DFT results

Crystal	Space group	Case	Theory	Remark	Result
SrZnV2O7	P21/c	at 300 K	r2SCAN meta-GGA	-	median mean free path of heat-carrying phonons 19 nm; v_median of heat-carrying phonons 2.8 km/s; median lifetime of heat-carrying phonons 5.6 ps
rhombohedral GaRhO3	R-3	-	r2SCAN meta-GGA	without LO-TO splitting	top zone-centre optical mode 676 1/cm
MgSn(PO4)2	C2/m	-	r2SCAN meta-GGA	-	first moment of the normalized magnesium partial phonon density of states 288 1/cm; first moment of the normalized tin partial phonon density of states 206 1/cm; first moment of the normalized phosphorus partial phonon density of states 650 1/cm; first moment of the normalized oxygen partial phonon density of states 532 1/cm
hexagonal PrAgSn	P6_3mc	p-type transport	HSE06 hybrid DFT	-	Seebeck coefficient (1e+18 cm⁻³ doping, 300 K) -17 uV/K; Seebeck coefficient (1e+19 cm⁻³ doping, 300 K) -17 uV/K; Seebeck coefficient (1e+20 cm⁻³ doping, 300 K) -14 uV/K; Seebeck coefficient (1e+21 cm⁻³ doping, 300 K) 14 uV/K
monoclinic KHCO3	P2_1/c	-	r²SCAN+rVV10 and r²SCAN	-	vibrational frequency with the highest IR intensity 2859 1/cm; integrated molar absorption coefficient of the strongest IR band 2840 km/mol; total IR intensity 5814 km/mol; wavenumber of the highest-lying longitudinal polar phonon 3003 1/cm
Sr3Ga3Ge2SbO14	P321	-	r2SCAN meta-GGA	-	electron Fröhlich parameter αe 2.71; electron polaron binding energy Ep 125 meV; electron-polaron mass m_pol 0.67 m₀; hole Fröhlich coupling constant 11.8; mean LO phonon frequency ωLO 44 meV
orthorhombic MoO2Cl2·H2O	Pmn2_1	-	r²SCAN+rVV10 and r²SCAN	-	peak electromechanical coupling k² of the shear thickness mode 10.2 %; highest transverse thin-film piezoelectric coefficient e31,f 0.39 C m⁻²; energy harvesting figure of merit in the optimum orientation 3.7 GPa
monoclinic AgP2	P2_1/c	-	r²SCAN + SOC	The undoped crystal's own electrons and holes change the coefficient by 10 μV/K or more up to 10¹⁸ per cm³ at 900 K, and the second set's often at heavier doping and lower temperature too. Those values hang on the gap, and on giving electrons and holes the same relaxation time. r2SCAN usually makes a gap too narrow. HSE06 gives these bands a gap of 1.23 eV	intrinsic Seebeck coefficient at 600 K with DOS scattering 360 uV/K; intrinsic Seebeck coefficient at 900 K with DOS scattering 264 uV/K